Calculated properties

formula  space group  method  E_f [eV atom⁻¹]
Ce2LuIr3Sb3  I-4m2  PBE  -0.8
BrIrTe  F-43m  PBE  -0.2